When In$_3$Al$_2$GaP$_3$As$_3$ (space group No. 8) is calculated with PET-OMAD-S (machine-learned potential), the formation energy from the elements is -0.28 eV atom⁻¹.

When MgZnSe2 (space group R3m) is calculated with DFT-LDA, the calculated band gap E$_g$ is 1.40 eV.

We ran SevenNet-0 (machine-learned potential) on anti-CdI2-type dititanium oxide(11$\bar{2}$0) (7.4 Å film) and found that its surface energy is 1.60 J/m².

We ran PET-OMat-S (machine-learned potential) on Li8Na4HgPb3 (space group Pm-3m) and found that its average volume per atom is 21.7 Å³ per atom.

When an isolated sheet of Janus PtSSe (3 layers) is calculated with rev-vdW-DF2 (remark: doubtful), the density of states N(E) averaged over approximately E$_F$ ± 0.2 eV is 0.150 states/eV per atom.

We ran PET-MAD-S 1.6 (machine-learned potential) on monoclinic cupric fluoride(010) (9.3 Å film) and found that its surface energy is 0.82 J/m².

When CoFe(001) (space group No. 13) (5.7 Å film) is calculated with r2SCAN meta-GGA (remark: doubtful: it includes the strain energy of another functional's geometry), the surface energy is 2.71 J/m².

When TiCoNiSi$_6$ (space group No. 107) is calculated with GGA-PBE, the density of states N(E) averaged over approximately E$_F$ ± 0.2 eV is 0.330 states/eV per atom.

When Al$_3$BiAsSb(11$\bar{2}$0) (space group No. 156) (8.6 Å film) is calculated with r²SCAN+rVV10, the ionization potential (IP) is 4.99 eV.

We ran MACE-MPA-0+D3(BJ) (machine-learned potential) on a neutral Ba vacancy (site 2 of 2) in Ba3SnTi2O9 (space group Cmm2) (30-atom cell, from the pure elements) and found that its formation energy is 8.74 eV.

When bulk Janus 3R-MoSSe is calculated with r²SCAN+D3(BJ), the a is 3.237 Å, the lattice parameter c is 18.93 Å, the crystal density is 6.003 g/cc, the average nearest-neighbour interatomic distance is 2.445 Å and the avg. interlayer spacing is 6.311 Å.

When SnSi$_3$(100) (space group No. 51) (5.9 Å film, hydrogen-capped) is calculated with GGA-PBEsol, the EA is 3.59 eV.

We ran r²SCAN+rVV10 on Zn$_2$GaAl$_3$O$_8$ (space group No. 166) and found that its calculated maximum bandgap in the neighbourhood of the Fermi energy is 4.248 eV and its calculated electronic gap between occupied and empty levels is 4.248 eV.

We ran GGA-PBEsol on zirconium nitride fluoride(001) (space group No. 14) (10.6 Å film) and found that its surface energy is 2.09 J/m².

When an isolated sheet of Mo$_2$S$_3$Se (space group No. 8) (2 layers) is calculated with PET-OMat-S+D3(BJ) (machine-learned potential), the cleavage energy E$_{cl}$ is 0.52 J/m².

When a thin film exposing the (001) face of lithium fluoride (about 10 Å thick) is calculated with MS2, the ionization potential (IP) is 7.87 eV.